orthorhombic FeMn$_3$Ta$_4$ (space group Pmmm)
functional: DFT-r2SCAN
magnetisation: 0.080 T
spin polarisation at Fermi level: 56 %

orthorhombic SrCsI$_3$ (space group Cmcm)
functional: r2SCAN+rVV10
electron density of states mass: 0.69 m_e
effective density of conduction states at 300 K: 1.4e+19 per cm³
distance to the next conduction band: 0.12 eV
hole mass: 2.4 m_e
hole density of states mass: 4.5 m_e
effective density of valence states at 300 K: 2.4e+20 per cm³

AcUPu2O8 (space group Pmmm)
functional: DFT-r2SCAN
volume: 14 Å³ per atom

tetragonal InMgBa (space group P4/nmm)
functional: DFT-r2SCAN
states at the Fermi level: 0.64 per eV per atom

Sc4RhIn3 (space group P4/mmm)
functional: DFT-r2SCAN
states at the Fermi level per eV per atom of its element (Sc 3d): 0.72
states at the Fermi level per eV per atom of its element (Rh 4d): 0.51
states at the Fermi level per eV per atom of its element (In 5s): 0.020
states at the Fermi level per eV per atom of its element (In 5p): 0.22

monoclinic Zn$_2$Pt$_3$Pd$_4$ (space group C2/m)
functional: DFT-r2SCAN
electrons per atom (filled shells, Pd 4d): 9.3
band centre from the Fermi level (filled shells, Pd 4d): -2.76 eV
electrons per atom (filled shells, Pt 5d): 9.1
band centre from the Fermi level (filled shells, Pt 5d): -2.99 eV
electrons per atom (filled shells, Zn 3d): 10
band centre from the Fermi level (filled shells, Zn 3d): -7.09 eV

tetragonal TaCrSr$_2$O$_6$ (space group I4/m)
functional: r2SCAN+U
electrons per atom (filled shells, Cr 3d): 4.1
band centre from the valence band top (filled shells, Cr 3d): -2.43 eV
electrons per atom (filled shells, Ta 5d): 2.4
band centre from the valence band top (filled shells, Ta 5d): -4.69 eV
electrons per atom (filled shells, O 2p): 5.1
band centre from the valence band top (filled shells, O 2p): -3.22 eV

monoclinic C$_{12}$H$_{10}$CoKN$_{10}$ (space group C2/c)
functional: r2SCAN+rVV10
nearest neighbours (N–H): 1.01 Å
nearest neighbours (C–H): 1.07 Å
nearest neighbours (C–N): 1.16 Å
nearest neighbours (Co–C): 1.87 Å
nearest neighbours (K–N): 2.83 Å